DFT (PBEsol) run on H4CuBO4Cl [P4/n], Al substituting for B, 1 in 4 finished: substitution energy E_sub = -0.78 eV
HISS run on rhombohedral Be2BO3F [No. 167], tin-for-boron substitution, 1 of 6 replaced finished: computed widest gap in the density of states around EF = 3.884 eV, computed electronic gap between occupied and empty levels = 2.648 eV, total magnetization of the cell = 1 μB, maximum atom-resolved spin moment = 0.145 μB